Calculated properties

DFT-r2SCAN run on ZnInPS in R3m, (11-20) surface, 4.0 Å film finished: EA = 3.34 eV
HISS run on AgOF (010) in C2/m, slab thickness = 4.8 Å (remark: doubtful: the cells may be in different spin or electronic states, so their differences needn't come from the stated change) finished: EA = 5.86 eV
DFT-HSE06 run on ZrTiO4 in P-421m, (100) surface, 7.1 Å film finished: EA = 4.33 eV
r2SCAN+D3(BJ) run on HgNO3I in Pnma, sheet, 1 layer finished: EA = 3.97 eV
DFT-HSE06 run on Ca4GeS5 (100) in I4, slab thickness = 4.4 Å finished: EA = 2.73 eV
DFT-r2SCAN run on InAl2AsSb2 in Imm2, (010) surface, 12.9 Å film finished: EA = 4.14 eV
DFT-HSE06 run on cobalt osmium fluoride CoOsF6 in R-3, (11-20) facet, slab thickness = 10.4 Å finished: EA = 6.29 eV
rVV10 run on Ca2HgBr6 in C2/m, sheet, 3 layers finished: EA = 5.38 eV
DFT-r2SCAN run on Cs2GeBr6 (110) in Fm-3m, slab thickness = 7.5 Å finished: EA = 5.06 eV
HISS run on Cs2ReFBr5 (100) in I4mm, slab thickness = 14.9 Å (remark: not the ground state) finished: EA = 3.78 eV
HSE12s run on Ca2MnBr6, neutral Mn-on-Ca antisite in a sheet, 27-atom cell finished: EA = 2.58 eV
DFT (LDA) run on ZrPtSSe3 in Cm, ultrathin sheet, 1L (remark: doubtful) finished: EA = 4.95 eV
HSE12 run on strontium zinc oxide SrZnO2 in Pnma, (010) facet, slab thickness = 6.6 Å finished: EA = 2.56 eV
WC run on alpha-TeO2 (101) in P41212, slab thickness = 12.2 Å finished: EA = 3.30 eV
DFT-HSE06 run on Ba2AuO2I (11-20) in R-3m, slab thickness = 8.7 Å finished: EA = 1.32 eV
HISS run on chromium aluminum selenide CrAlSe3 in P21/m, ultrathin sheet, 2-layer slab finished: EA = 4.54 eV
DFT-r2SCAN run on Cu2HfSe2Te in C2/m, (110) surface, 7.7 Å film finished: EA = 4.11 eV
HSE12s+SOC run on FrKCl2 in R-3m, (11-20) surface, 9.3 Å film finished: EA = 1.32 eV
DFT-r2SCAN run on tin silicide SnSi3 in Pmmn, (100) facet, 6.0 Å film with H-terminated surfaces finished: EA = 3.23 eV
WC run on Cd2SnS2Se (11-20) in P3m1, slab thickness = 9.9 Å finished: EA = 4.38 eV
rVV10 run on BSe in P-3m1, ultrathin sheet, 3-layer slab finished: EA = 3.13 eV
r2SCAN+D3(BJ) run on cadmium bromide CdBr2 in R-3m, ultrathin sheet, 3-layer slab finished: EA = 3.93 eV
DFT-PBEsol run on francium rubidium copper telluride FrRbCu2Te2 in Cm, (010) facet, slab thickness = 8.7 Å finished: EA = 2.47 eV
r2SCAN+D4 run on SbS2 in C2/m, ultrathin sheet, 1L finished: EA = 3.31 eV
DFT (LDA) run on Sn2SSe3 in R-3m, ultrathin sheet, 1L finished: EA = 5.43 eV
DFT-r2SCAN run on potassium vanadium bromide K2VBr6 in C2/m, (001) facet, slab thickness = 17.8 Å finished: EA = 5.54 eV
DFT-HSE06 run on Ag2ClBr (110) in I-42d, slab thickness = 6.4 Å finished: EA = 4.14 eV
DFT-PBEsol run on cesium iron gallium fluoride CsFeGaF6 in P312, (11-20) facet, slab thickness = 10.8 Å finished: EA = 3.75 eV
DFT-r2SCAN run on tin platinum oxide SnPtO4 in I41md, (110) facet, slab thickness = 4.6 Å finished: EA = 6.08 eV
mTASK run on beryllium zinc sulfide BeZnS2 in Pmc21, (010) facet, slab thickness = 12.5 Å finished: EA = 1.54 eV
DFT-PBEsol run on hafnium tin platinum selenide Hf2Sn2PtSe10, ultrathin sheet finished: EA = 4.81 eV
vdW-DF run on In2Te3 in R-3c, (10-11) surface, 12.2 Å film finished: EA = 4.70 eV